r²SCAN+rVV10 gives SiPh(OMe)3 adsorbed on amorphous SiO2 with 2.1 OSiMe3 and 2.1 OH per nm² (molecular adsorption, coverage 0.69 nm⁻²) (remark: distant slab atoms move, so it may depend on the cell's size; one small patch, and a learned potential made the glass; the surface is metastable, as it has a lower form) a surface distortion energy of 0.31 eV, a deformation energy of the adsorbate of 0.10 eV, an adsorbate-slab interaction energy, excluding deformation energies of -1.34 eV and a change in nonlocal dispersion energy on adsorption of -0.80 eV.
r²SCAN+rVV10 gives amorphous Al₂O₃ with 7.2 F per nm², with adsorbed H₂S (molecular adsorption, coverage 0.90 nm⁻²) (remark: one small patch, and a learned potential made the glass; the surface is metastable, as it has a lower form; a bond of the surface opens) a surface distortion energy of 0.46 eV, a deformation energy of the adsorbate of 0.01 eV, an adsorbate-slab interaction energy, excluding deformation energies of -1.37 eV, a change in nonlocal dispersion energy on adsorption of -0.13 eV, a ΔZPE of adsorption of 0.10 eV and a maximum adsorbate vibrational wavenumber (harmonic approximation) of 2687 cm^-1.
r²SCAN+rVV10 predicts that HCl on Si-H- and NH-terminated β-Si₃N₄(0001) (6.0 and 6.0 per nm², respectively) (molecular adsorption, coverage 0.67 nm⁻²) has a surface distortion energy of 0.03 eV, a deformation energy of the adsorbate of 0.04 eV, an adsorbate-slab interaction energy, excluding deformation energies of -0.41 eV, a change in nonlocal dispersion energy on adsorption of -0.09 eV, a ΔZPE of adsorption of 0.05 eV and a maximum adsorbate vibrational wavenumber (harmonic approximation) of 2275 cm^-1.
r²SCAN+rVV10 predicts that O₃ on TiN(111) covered by a full layer of O at the positions the next N atoms would take (molecular adsorption, coverage 1.08 nm⁻²) (remark: an idealized termination; at best metastable, as a reacted form is lower in r2SCAN+rVV10; a bond of the surface opens) has a surface distortion energy of 2.88 eV, a deformation energy of the adsorbate of 1.56 eV, an adsorbate-slab interaction energy, excluding deformation energies of -8.03 eV, a change in nonlocal dispersion energy on adsorption of -0.05 eV, a ΔZPE of adsorption of 0.04 eV and a maximum adsorbate vibrational wavenumber (harmonic approximation) of 934 cm^-1.